Computed values

Mo5CrGa2 [P-4m2] | DFT (r2SCAN) | molecular-field ordering temperature: 306 K | T_CW: 306 K | width of the magnon spectrum: 170 meV
La3Mg7Pd4 [C2/m] | DFT (r2SCAN) | atomic volume: 22.7 A^3/atom
InZnRh [P-62m, hexagonal] | DFT (r2SCAN) | ε_1 at 633 nm: -5.5 | imaginary permittivity ε″ at 633 nm: 20
Fe3Ta2Zr [P4/mmm, tetragonal] | DFT (r2SCAN) | saturation magnetization: 0.17 T | spin polarization P at the Fermi energy: -4 %
C13H11N3O3 [Pc, monoclinic] | r2SCAN+rVV10 | calculated minimum direct band gap: 1.55 eV
FeCoP2O7 [P1, triclinic] | r2SCAN+U | C44: 70.0 GPa | C55: 64.2 GPa | C66: 81.2 GPa | C14: -5.5 GPa | C15: 11.2 GPa | C16: 8.3 GPa
CrLa6Ge2S14 [P1, triclinic] | DFT (r2SCAN) | C11: 94.3 GPa | C12: 46.4 GPa | C13: 46.3 GPa | C22: 104 GPa | C23: 40.5 GPa | C33: 105 GPa
Y3Ca3Si4 [Amm2, orthorhombic] | DFT (r2SCAN) | modulus of rigidity: 46.3 GPa | Young's modulus E: 111 GPa | Poisson's ratio: 0.20 | mass density: 3.36 g cm⁻³ | bulk modulus of elasticity: 62.0 GPa | universal anisotropy factor A_U: 0.20